Simulation summary

U2PS (space group C2/c) / r²SCAN / formation energy -1.6 eV atom⁻¹
La2InSe4Br (space group C2/m) / r²SCAN+rVV10 / formation energy -1.8 eV atom⁻¹